Computed values

formula, symmetry, system, theory, remark, result
amorphous In-Ga-Zn oxide (In:Ga:Zn = 1:3:6), -, "Zn atom (bonded to 4 O at 1.96 to 2.05 Å), defect-free, quenched sample 1", r2SCAN with semicore states, such values missed their lab check; a learned potential made the glass, ⁶⁷Zn quadrupolar coupling constant C_Q -19.8 MHz
"Pca2₁ HfO₂ with 6.25% Mg on cation sites, compensated by vacancies on 3.12% of O sites", -, "unstressed, disorder represented by a single Hf₃₀Mg₂O₆₂ quasirandom cell", HSE06 on r2SCAN+rVV10 geometries, not checked against measurements, calculated electronic band gap (counting any defect levels) 5.44 eV
alpha-AlF₃ (01-12) slab with one surplus AlF₃ formula unit on the surface, -, "reaction Al* + F* + SiI4(g) → AlI* + SiFI3(g) at the added Al atom (originally bonded to 5 F), 1.92 nm² surface cell", rev-vdW-DF2//r2SCAN+rVV10, not checked against measurements, ΔE_uptake of the ligand -0.01 eV
the reaction Rh(acac)3* → Rh(CH3C(O)CHC(CH2)O)(acac)2* + H* on Rh(111) precovered with 5.1 O per nm², -, "1.57 nm² cell, acac: acetylacetonate", harmonic transition-state theory on rev-vdW-DF2, "this method missed its lab check on clean surfaces' barriers; may be too fast, as any rise to the separated fragments isn't counted", log₁₀ of the forward rate constant kf (s⁻¹) at 200 °C 10.3; log₁₀ of the forward rate constant kf (s⁻¹) at 300 °C 10.8; log₁₀ of the forward rate constant kf (s⁻¹) at 400 °C 11.1
amorphous HfO2 between Ti3AlC(001) electrodes, -, Al atom (bonded to 2 O at 1.82 to 1.84 Å and 4 Ti at 2.77 to 2.87 Å; in the electrode's outer plane) in a stack, LAK ΔSCF on r2SCAN geometries, atoms' shifts narrowly missed their lab check; one small model of the interface; the stack's own moments are left out, "XPS binding energy of Al 2p with respect to the Fermi level, calibrated to a single experimental line 72.85 eV"
amorphous Si₃N₄ with 4.3×10¹⁴ cm⁻² NH₂ and 4.3×10¹⁴ cm⁻² NH, -, "reaction [C5H7O2]* + HfCp(OMe)3 → OMe* + [C5H7O2]Hf(C5H5)(OMe)2 (HfCp(OMe)3 = (cyclopentadienyl)trimethoxohafnium) at a full inhibitor layer of acetylacetone (enol) (bound by Hacac + NH2* → C5H7O2* + NH3; 3.4 per nm²), less one molecule per cell,, 1.16 nm² supercell, gas pressure 10 Pa", transition-state theory on HSE06-D3(BJ)//r2SCAN+rVV10, not checked against measurements; an unconfirmed saddle; its edge-sharing tetrahedra may be unusually reactive; one patch of a glass that a learned potential made; the slab has a lower form; with estimated vibrations, log10 of the rate constant from the adsorbed state in s⁻¹ at 250 °C -14.6
aqueous half-reaction [Mn(NH3)(H2O)5]³⁺ + e⁻ ⇌ [Mn(NH3)(H2O)5]²⁺, -, -, PBE0-D3(BJ)/SMD//B3LYP-D4 with 12 explicit outer waters, the method's mean absolute error on like measurements is 0.19 V, standard-state reduction potential referenced to SHE 1.36 V
amorphous In-Zn oxide (In:Zn = 1:3), -, "In atom (with a share of the trapped electrons; neighbours O at 2.17, 2.22, 2.24 and 2.52 Å; nearest metal Zn at 2.82 Å; 1.39 Å from the defect) at an O vacancy (charge 0; the missing O was bonded to 2 In and 2 Zn; nearest metals In at 1.4 Å, Zn at 2.1 Å, In at 2.7 Å, Zn at 3.2 Å and Zn at 3.3 Å)", DFT (r2SCAN), "such values missed their lab check, which had only other elements; a learned potential made the glass; includes a lasting rearrangement of the glass", C_Q(¹¹⁵In) -244 MHz; EFG asymmetry parameter η 0.51
dissociation of SiHFBrI into SiHFI and Br in the gas phase, -, -, B2GP-PLYP-D3(BJ)//ωB97X-D3(BJ), not checked against measurements, bond dissociation energy D_0 3.94 eV
Co, P63/mmc, "cleavage through a sheet of Se on Co sites in the (0001) plane, 4.78 Se per nm² or 1 per 4 primitive cells of the plane, neutral cell, cut between atomic planes 1.98 Å apart", DFT-PBEsol, -, traction at a rigid opening displacement of 0.25 Å 22.2 GPa; traction at a rigid opening displacement of 0.45 Å 26.8 GPa; traction at a rigid opening displacement of 0.51 Å 27.2 GPa; traction at a rigid opening displacement of 0.65 Å 26.2 GPa; traction at a rigid opening displacement of 0.9 Å 22.0 GPa; traction at a rigid opening displacement of 1.4 Å 12.9 GPa
H_i in a-In-Ga-O (In:Ga = 2:1), -, "In-bound H in charge state -1, bond length 1.77 Å, min. H···O separation 2.49 Å", DFT (r2SCAN), a learned potential made the glass; this method's wavenumbers just missed their lab check, frequency of the highest harmonic H mode 1616 1/cm; Bader charge of H -0.41 e
amorphous HfO₂ with 6.7 OH/nm², -, "reaction HfCl4 → HfCl3* + Cl* at a full inhibitor layer of ethanol (bound by EtOH + OH* → C2H5O* + H2O; 5.9 per nm²), less one molecule per cell,, 1.19 nm² supercell, gas pressure 10 Pa", transition-state theory on rev-vdW-DF2//r2SCAN+rVV10, "not checked against measurements; one patch of a glass that a learned potential made; the product can fall back, so it assumes a further step that takes 1 s; the top may be a constrained point on the way into the layer; with estimated vibrations", "log10 of the net turnover frequency in s⁻¹ at 150 °C, neglecting competing reactions -9.1; log10 of the net turnover frequency in s⁻¹ at 250 °C, neglecting competing reactions -10.0; log10 of the net turnover frequency in s⁻¹ at 350 °C, neglecting competing reactions -10.5"
tetragonal Ru₂Al₃, I4/mmm, silicon substituting for ruthenium (SiRu), RPBE, not checked against measurements, "formation energy relative to the most stable Si site in the extreme Ru-rich limit, where a native defect has zero formation energy 4.30 eV; formation energy relative to the most stable Si site in the extreme Al-rich limit, where a native defect has zero formation energy 0.84 eV; E_f − E_f,min for Si sites at mid-range chemical potentials 2.57 eV"
InAs (F-43m) with Sn on 3.12% of the In sites (5.6×10²⁰ cm⁻³), -, "periodic array of neutral dopants, at the undoped r2SCAN+rVV10 lattice, no spin-orbit coupling", DFT (r2SCAN), not checked against measurements, number of free electrons per dopant atom 1
Mo substituting for Si at the coincidence interface of tetragonal MoSi2(110) with Si-terminated 3C-SiC(111), -, "interface supercell with 4:9 surface cells, twist 0.1°, SiC strain components -2% and -2.3%, 1 antisite atom per 0.71 nm²", DFT (r2SCAN), "not checked against measurements; an idealized interface, with no sites tried inside the SiC; includes a transfer of charge that parted faces wouldn't have", free-surface segregation energy from a substitutional site in bulk MoSi2 (negative if bound) (antisite atom on the SiC fracture surface) -1.36 eV
the gas-phase protolysis SiH2Cl2 + H2O2 → SiHCl2OOH + H2, -, -, CCSD(T)//ωB97X-D3(BJ), the same calculation in ωB97M-V missed its lab check on activation energies, enthalpy of the singlet transition state relative to the separated reactants at 298 K 137.9 kJ/mol
adsorbed iridium cluster of 6 atoms on single-layer WS₂, -, "most stable cluster geometry obtained, surface reaction not included", rev-vdW-DF2, the same calculation in r2SCAN+rVV10 missed its lab check; rests on an intact structure that is metastable against reacting with the surface, fragmentation energy into adsorbed clusters of 4 and 2 atoms 4.69 eV
near-interface Si DB (back bonds to 2 Si + 1 Ge) in nitrided SiO₂/strained Si₀.₇₅Ge₀.₂₅(110) (lattice-matched to Si), -, "0.6 Å into the Si0.75Ge0.25 from interface 1, total charge 0, reaction: Si• + H2 → Si-H + H", r2SCAN+rVV10 + transition-state theory with a kT/h prefactor, "one path at one site in one model; the released atom ends up bonded, not free; the same calculation in HSE06 missed its lab check", "base-10 logarithm of the zero-point-corrected forward rate in s⁻¹ at 125 °C 2.6; base-10 logarithm of the zero-point-corrected forward rate in s⁻¹ at 400 °C 7.0; log10 of the reverse-reaction rate per second with zero-point vibrational energy correction, 125 °C 6.6; log10 of the reverse-reaction rate per second with zero-point vibrational energy correction, 400 °C 9.4"
HCl on amorphous SiO₂ with fluorine at 4.1 per nm², -, "undissociated, 0.69 molecules/nm²", r2SCAN+rVV10, "one small patch, and a learned potential made the glass; the surface is metastable, as it has a lower form", "min. d(H···F), H-bond with the adsorbed molecule's Cl-H as the donor 2.16 angstrom; largest Δd(Cl-H) on adsorption 0.006 angstrom"
isolated neutral Y–Tl atom pair, -, "Φ = V/VC, with VC the bare-nucleus Coulomb repulsion, lowest electronic state found", scalar-relativistic r2SCAN, not checked against measurements, ratio of the interatomic potential to the unscreened nuclear Coulomb repulsion at 0.35 Å 0.0820; ratio of the interatomic potential to the unscreened nuclear Coulomb repulsion at 0.4 Å 0.0647; ratio of the interatomic potential to the unscreened nuclear Coulomb repulsion at 0.45 Å 0.0510; ratio of the interatomic potential to the unscreened nuclear Coulomb repulsion at 0.5 Å 0.0404; ratio of the interatomic potential to the unscreened nuclear Coulomb repulsion at 0.6 Å 0.0266; ratio of the interatomic potential to the unscreened nuclear Coulomb repulsion at 0.7 Å 0.0182
the gas-phase dissociative ionization e⁻ + ScCl3(CO) → ScCl3 + CO⁺ + 2 e⁻, -, -, r2SCAN-D4//ωB97X-D3(BJ), not checked against measurements, thermochemical threshold Eth(0 K) 14.54 eV
gas-phase reaction AgCl(C2H4) → AgCl + C2H4, -, -, a collision-limit estimate on PBE0-D3(BJ), not checked against measurements, upper bound on log10(k∞/s⁻¹) at 200 °C 4.6; upper bound on log10(k∞/s⁻¹) at 300 °C 6.8; upper bound on log10(k∞/s⁻¹) at 400 °C 8.3
hexagonal La₂O₃, P-3m1, "oxygen vacancy (VO), on O bonded to 6 La at 2.73 Å on average, magnetization 1 μB per cell at charge +1 and 0 μB per cell at charge 0", DFT (r2SCAN), "such barriers missed their lab check, and real ones can be far lower", "classical thermal barrier for electron capture from the 1D configuration-coordinate model, starting charge state +1 0.01 eV; Marcus barrier for conduction-band electron capture by the +1 charge state 0.01 eV"
amorphous Ta₂O₅ with 4.7 OH/nm², -, "reaction O-H* + AlMe3 → O-AlMe2* + CH4 (first ligand exchange), 1.27 nm² surface cell", ωB97M-V//r2SCAN+rVV10, not checked against measurements; one patch of a glass that a learned potential made, "adsorption energy prior to reaction, negative for binding -1.74 eV; E(separated products) − E(separated reactants) -2.88 eV; energy of the separated products relative to the separated reactants, at the best site found -3.28 eV; reaction energy ΔE, separated reactants → adsorbed products (before desorption) -3.06 eV; energy of desorption of the gaseous product 0.18 eV"